Computed values

Crystal & Space group & Case & Method & Remark & Result \\
\hline
PtAl2 & Fm-3m & dissolved Bi, rich limits set by the pure elements or spontaneous vacancies, ignoring other compounds & RPBE on r2SCAN geometries & the same calculation in r2SCAN missed its lab check & activation energy for Al-vacancy-mediated diffusion at equilibrium under Pt-rich conditions, referenced to the most stable site 1.24 eV; activation energy for Al-vacancy-mediated diffusion at equilibrium under Al-rich conditions, referenced to the most stable site 3.84 eV \\
pristine monoclinic HfO2(001) & - & surface Hf atom (bonded to 4 O and 2 H; 0.8 Å below the adsorbate-free surface's top heavy atom) beside reacted Si2H6 (split into H5Si2 (on Hf and O) and H (on Hf)), coverage 0.95 per nm² & r2SCAN ΔSCF on r2SCAN+rVV10 geometries & its lab check passed, but had no case like this; the surface is metastable, as it has a lower form; its calibration, in a metal, may not carry over; other products may be lower; less sure for a transition metal in a compound & Hf 4f7/2 BE (vs. E_vac of the adsorbate-free surface, one-point calibration to experiment) 21.94 eV \\
substitutional F on the O site in amorphous Ga-Zn-O (Ga:Zn = 5:1) & - & at an O site originally bonded to Ga at 1.84 Å, Ga at 1.88 Å, Ga at 1.90 Å & HSE06 (relaxed in HSE06) & a learned potential made the glass; not checked against measurements; one site in one model; includes a lasting rearrangement of the glass & E_CBM - E(1+/1-) -0.02 eV \\
a-In2O3 & - & In atom (bonded to 6 O; 3.92 Å from the defect) at interstitial H (charge -1; as a hydroxyl; nearest metals In at 2.6 Å, In at 2.7 Å, In at 2.7 Å, In at 2.7 Å and In at 2.9 Å) & LAK on r2SCAN geometries & such values missed their lab check, which had only other elements; a learned potential made the glass; it may ionize in a larger cell; metals trap two of the electrons, and in HSE06 such forms are almost never as stable as charge +1; the sign means little, as η is near 1 & ¹¹⁵In C_Q 154 MHz \\
monoclinic Ga2O3 & - & complex formed by Ga-site Be and the Li interstitial, charge +1, spin 1/2, on the Ga site with 4 O at a mean 1.84 Å, about Cs symmetry & hybrid DFT (HSE06) & - & summed spin population Σρ(Be) 0.00 electrons; summed spin population Σρ(Ga) -0.01 electrons; summed spin population Σρ(Li) 0.00 electrons; summed spin population Σρ(O) 1.02 electrons \\
wurtzite GaN with 8.33% Ca and 4.17% Nb on the cation sublattice & - & stress-free, one quasi-random Ga42Ca4Nb2N48 cell, lowest unconstrained path found for polarization reversal in 48 formula units & HSE06 on r2SCAN+rVV10 geometries & not checked against measurements & barrier height for polarization switching 89.7 meV per formula unit \\
amorphous Ga-Zn oxide (Ga:Zn = 2:1) & - & O atom (neighbours Ga at 1.86 Å (which has 4 O), Ga at 1.90 Å (3 O), Ga at 1.92 Å (4 O); 2.38 Å from the defect) at an O vacancy holding one H (charge +1; as H on metal; the missing O was bonded to 2 Ga and 2 Zn; nearest metals Ga at 1.7 Å, Ga at 2.2 Å, Zn at 2.5 Å, Zn at 2.5 Å and Zn at 2.9 Å) & r2SCAN ΔSCF & not checked against measurements; a learned potential made the glass; without the cell's charged background, about 0.2 eV higher per unit of positive charge & O 1s binding energy relative to the average for oxygen in the defect-free film 0.36 eV \\
amorphous In-Ga-Zn-O (In:Ga:Zn = 5:1:6) & - & O atom (bonded to 2 In, 1 Ga and 1 Zn at 1.88 to 2.25 Å), defect-free, quenched sample 6 & HSE06 on r2SCAN geometries & such values missed their lab check; a learned potential made the glass; the sign means little, as η is near 1 & C_Q(¹⁷O) 1.85 MHz \\
CF2 on the bare surface of amorphous Al2O3 & - & coverage 0.90 per nm², intact & ωB97M-V//r2SCAN+rVV10 & not checked against measurements; one small patch, and a learned potential made the glass; at best metastable, as a reacted form is lower in r2SCAN+rVV10 & adsorption energy E_ads (negative = exothermic) -1.46 eV \\
the reactant complex of the gas-phase ligand exchange TaH(CH3)3Cl + AlH3 → TaH2(CH3)3 + AlH2Cl & - & singlet & PW6B95-D3(BJ)//ωB97X-D3(BJ) & not checked against measurements & H_rel (298 K, separated reactants as zero) -137.3 kJ mol⁻¹ \\
the reaction Ti(CH3)2Cp2* + H* → Ti(CH3)Cp2* + CH4* on Si/Ti-terminated C54-TiSi2(131) (axes a < b < c) & - & - & harmonic transition-state theory on rev-vdW-DF2 & this method missed its lab check on barriers; an adsorbate's ring lies on the surface, and has nearly left its metal; only an estimate, as no saddle converged & lg(k_rev/s⁻¹) at 300 °C, site-normalised, unit coverages -7.5 \\
reaction Co(tmeda)Cl2(g) → Co(s) + CH3N(CH3)CHCHN(CH3)CH3(g) + Cl2(g) + H2(g) & - & tmeda: tetramethylethylenediamine & RPBE//rev-vdW-DF2 & this method missed its lab check, putting depositions too far uphill & electronic energy of reaction 3.19 eV; thermodynamic driving force as ΔG of reaction at 200 °C, each gas at 1 bar 1.57 eV; thermodynamic driving force as ΔG of reaction at 300 °C, each gas at 1 bar 1.30 eV; thermodynamic driving force as ΔG of reaction at 400 °C, each gas at 1 bar 1.02 eV \\